Q: What does PBEsol ΔSCF on HSE06 geometries give for a Hf atom (bonded to 6 O at 1.92 to 2.58 Å; 2.2 Å from the defect's centre; 4.7 Å into the amorphous HfO2 from the interface) at an O vacancy (charge +2; 5.5 Å into the amorphous HfO2 from the interface) in a stack of amorphous SiO₂ capped with amorphous HfO₂ (remark: atoms' shifts narrowly missed their lab check; one small model of the interface; the frozen core made Hf's shifts 21% too large in test molecules)?
A: The Hf 4f CLS vs. the same atom with the defect absent is 0.56 eV, the initial-state Hf 4f binding energy shift relative to the same atom in the defect-free structure is 0.58 eV and the final-state (screening) contribution to the Hf 4f binding energy shift relative to the same atom in the defect-free structure is -0.02 eV.

Task: estimate the r2SCAN ΔSCF on HSE06 geometries result for a Hf atom (bonded to 7 O at 2.04 to 2.23 Å; 6.2 Å from the defect's centre; 4.0 Å into the orthorhombic Hf0.5Zr0.5O2 from the interface) at interstitial H (charge +1; 2.2 Å into the orthorhombic Hf0.5Zr0.5O2 from the interface) in a stack of interface model of orthorhombic Hf₀.₅Zr₀.₅O₂(100) on a-SiO₂ (remark: atoms' shifts narrowly missed their lab check; one small model of the interface; the alloy is an ordered stand-in; the frozen core made Hf's shifts 21% too large in test molecules).
Answer: Hf 4f CLS vs. the same atom with the defect absent 0.12 eV

Task: estimate the PBEsol ΔSCF on r2SCAN geometries result for a Hf atom (bonded to 7 O at 2.04 to 2.35 Å; 2.8 Å from the defect's centre; 3.5 Å into the amorphous HfO2 from the electrode's outer plane) at H on O's site (2.6 Å into the amorphous HfO2 from the electrode's outer plane) in a stack of amorphous HfO2 between TiN(001) electrodes with 5.2 more O per nm² (remark: atoms' shifts narrowly missed their lab check; one small model of the interface; the stack has a lower, rebuilt form; atoms move off their sites; a final state screened by an electron from the metal, up to 1 eV under the poorly screened one; the frozen core made Hf's shifts 21% too large in test molecules).
Answer: Hf 4f CLS vs. the same atom with the defect absent -0.09 eV, initial-state Hf 4f binding energy shift relative to the same atom in the defect-free structure -0.10 eV and final-state (screening) contribution to the Hf 4f binding energy shift relative to the same atom in the defect-free structure 0.01 eV

Task: estimate the PBEsol ΔSCF on r2SCAN geometries result for Pd_Hf in monoclinic hafnium(IV) oxide (P2₁/c, monoclinic) (charge -2, atom: Hf with 7 O at 1.95 to 2.28 Å, 4.0 Å from the defect) (remark: such values missed their lab check, which had only other elements; the frozen core may make Hf's shifts 10 to 20% too large).
Answer: Hf 4f core-level shift (CLS) referenced to the ideal bulk crystal -0.72 eV

Q: What does HSE06 ΔSCF on HSE06+D3(BJ) geometries give for a Hf atom (bonded to 6 O at 1.98 to 2.32 Å; 4.9 Å into the amorphous HfO2 from the interface) in a stack of single-layer WSe₂ with an amorphous HfO₂ overlayer (remark: atoms' shifts narrowly missed their lab check; one small model of the interface; the frozen core made Hf's shifts 21% too large in test molecules)?
A: The Hf 4f binding energy shift relative to the average inside the amorphous HfO₂ is -0.34 eV.

Q: What does r2SCAN ΔSCF give for the Oᵢ–Oᵢ complex in hafnium zirconate (HfZrO₄) (Pc, monoclinic) (polar orthorhombic phase, Hf and Zr in alternate (001) planes, charge 0, on the O site with 2 Zr at 2.04 to 2.16 Å and 1 Hf at 2.13 Å, atom: Hf with 8 O at 2.04 to 2.66 Å, 2.7 Å from the defect) (remark: such values missed their lab check, which had only other elements; the frozen core may make Hf's shifts 10 to 20% too large)?
A: The Hf 4f core-level shift (CLS) referenced to the ideal bulk crystal is 0.04 eV, the initial-state contribution to the Hf 4f core-level shift relative to the perfect crystal is 0.07 eV and the screening contribution to the Hf 4f binding-energy shift with respect to the pristine crystal is -0.03 eV.

Q: What does HSE06 ΔSCF give for a Hf atom (bonded to 6 O at 2.05 to 2.22 Å; 3.9 Å into the amorphous HfO2 from the SiO2/HfO2 interface nearest the channel's upper face) in a stack of HfO2/SiO2 on Si(001) (model 2) (remark: atoms' shifts narrowly missed their lab check; one small model of the interface; a final state kept from drawing electrons into an empty level; the frozen core made Hf's shifts 21% too large in test molecules)?
A: The Hf 4f binding energy shift relative to the average inside the amorphous HfO₂ is 0.02 eV.

Q: What does HSE06 ΔSCF on HSE06+D3(BJ) geometries give for a Hf atom (bonded to 6 O at 2.05 to 2.23 Å; 2.4 Å from the defect's centre; 5.5 Å into the amorphous HfO2 from the interface) at an O vacancy (charge +2; 6.1 Å into the amorphous HfO2 from the interface) in a stack of single-layer MoS₂ with an amorphous HfO₂ overlayer (remark: atoms' shifts narrowly missed their lab check; one small model of the interface; includes a wider rearrangement of the stack; the frozen core made Hf's shifts 21% too large in test molecules)?
A: The Hf 4f CLS vs. the same atom with the defect absent is 0.82 eV.

Q: What does PBEsol ΔSCF on HSE06 geometries give for a Hf atom (bonded to 7 O at 2.06 to 2.23 Å; 5.6 Å into the amorphous HfO2 from the interface) in a stack of Ge(001)–HfO₂ interface (remark: atoms' shifts narrowly missed their lab check; one small model of the interface; the frozen core made Hf's shifts 21% too large in test molecules)?
A: The Hf 4f binding energy shift relative to the average inside the amorphous HfO₂ is 0.03 eV, the initial-state contribution to the Hf 4f core-level shift relative to the mean line inside the amorphous HfO₂ is 0.05 eV and the final-state screening component of the Hf 4f XPS shift from the mean line in the bulk-like region of the amorphous HfO₂ is -0.02 eV.

Q: What does r2SCAN ΔSCF on HSE06 geometries give for a Hf atom (bonded to 7 O at 1.97 to 2.50 Å; 3.4 Å from the defect's centre; 1.0 Å into the amorphous HfO2 from the interface) at interstitial H (charge +1; 1.9 Å into the amorphous Al2O3 from the interface) in a stack of amorphous Al₂O₃ capped with amorphous HfO₂ (remark: atoms' shifts narrowly missed their lab check; one small model of the interface; the frozen core made Hf's shifts 21% too large in test molecules)?
A: The Hf 4f CLS vs. the same atom with the defect absent is 0.20 eV.

Task: estimate the r2SCAN ΔSCF on HSE06 geometries result for a Hf atom (bonded to 5 O at 1.97 to 2.24 Å and 1 As at 2.91 Å; 1.9 Å into the amorphous HfO2 from the interface) in a stack of HfO₂/GaAs(110) interface (remark: atoms' shifts narrowly missed their lab check; one small model of the interface; the frozen core made Hf's shifts 21% too large in test molecules).
Answer: Hf 4f binding energy shift relative to the average inside the amorphous HfO₂ -0.16 eV

Task: estimate the r2SCAN ΔSCF on HSE06 geometries result for a Hf atom (bonded to 4 O at 1.95 to 2.01 Å and 1 F at 2.30 Å; bonded to the added F; 1.4 Å into the amorphous HfO2 from the interface) at an O vacancy with added F (charge +1; 0.8 Å into the amorphous InGaZnO4 from the interface) in a stack of amorphous InGaZnO₄ capped with amorphous HfO₂ (remark: atoms' shifts narrowly missed their lab check; one small model of the interface; includes a wider rearrangement of the stack; atoms move off their sites; the frozen core made Hf's shifts 21% too large in test molecules).
Answer: core-level shift (CLS) of Hf 4f from its mean binding energy inside the pristine (defect-free) amorphous HfO₂ 0.39 eV

Q: What does PBEsol ΔSCF on r2SCAN geometries give for the Oᵢ–Hf_In complex in c-diindium trioxide (charge +1, on the In site with 6 O at 2.13 to 2.23 Å, atom: Hf with 7 O at 2.08 to 2.19 Å, part of the defect) (remark: such values missed their lab check, which had only other elements; the frozen core may make Hf's shifts 10 to 20% too large)?
A: The Hf 4f XPS chemical shift vs. Hf on the In site (q = +1) is -0.17 eV.

Q: What does HSE06 ΔSCF give for a Hf atom (bonded to 6 O at 1.99 to 2.25 Å; 2.4 Å from the defect's centre; 0.5 Å into the amorphous HfO2 from the interface) at an O vacancy (charge 0; 1.6 Å into the amorphous In3GaZn2O8 from the interface) in a stack of amorphous HfO2 on amorphous In3GaZn2O8 (remark: atoms' shifts narrowly missed their lab check; one small model of the interface; the frozen core made Hf's shifts 21% too large in test molecules)?
A: The core-level shift (CLS) of Hf 4f from its mean binding energy inside the pristine (defect-free) amorphous HfO₂ is 0.06 eV.

Q: What does r2SCAN ΔSCF on HSE06 geometries give for a Hf atom (bonded to 6 O at 1.99 to 2.17 Å; 5.8 Å into the amorphous HfO2 from the interface) in a stack of In-terminated InP(001) capped with HfO₂ (remark: atoms' shifts narrowly missed their lab check; one small model of the interface; the frozen core made Hf's shifts 21% too large in test molecules)?
A: The Hf 4f binding energy shift relative to the average inside the amorphous HfO₂ is -0.36 eV.